First-principles data

FeRuBi<sub>2</sub>O<sub>6</sub> (Cm, No. 8) was studied in MACE-MPA-0 (machine-learned potential), where its lowest Γ-point phonon frequency excluding acoustic modes (imaginary reported as negative) equals -41.62 cm⁻¹.